[r2SCAN+rVV10] Sr5Al2Sb6 (Pbam): nearest neighbours (Al–Sb) = 2.69 Å, nearest neighbours (Sb–Sb) = 2.87 Å, nearest neighbours (Sr–Sb) = 3.29 Å
[r2SCAN+rVV10] YAuSb (P3m1): nearest neighbours (Au–Sb) = 2.71 Å, nearest neighbours (Y–Au) = 2.99 Å
[r²SCAN] RbOsF6 (R-3): nearest neighbours (Os–F) = 1.89 Å, nearest neighbours (Rb–F) = 2.95 Å
[r²SCAN] La2In8Sn (P4/mmm): nearest neighbours (In–Sn) = 3.15 Å, nearest neighbours (In–In) = 3.32 Å, nearest neighbours (La–In) = 3.32 Å
[r2SCAN+rVV10] CaAgBiTe3 (P21/m): nearest neighbours (Ag–Ag) = 2.84 Å, nearest neighbours (Ag–Te) = 2.89 Å, nearest neighbours (Bi–Te) = 3.09 Å, nearest neighbours (Ca–Te) = 3.24 Å
[r²SCAN] Sc3Ru3GeAs2 (P-62m): nearest neighbours (Ru–Ge) = 2.48 Å, nearest neighbours (Ru–As) = 2.59 Å, nearest neighbours (Sc–Ge) = 2.75 Å
[r²SCAN] Y6Mg23Pt (Fm-3m): nearest neighbours (Y–Pt) = 2.81 Å, nearest neighbours (Mg–Mg) = 2.92 Å
[r2SCAN+rVV10] ZnIn2Cl8 (C2/m): nearest neighbours (Zn–Cl) = 2.43 Å, nearest neighbours (In–Cl) = 2.46 Å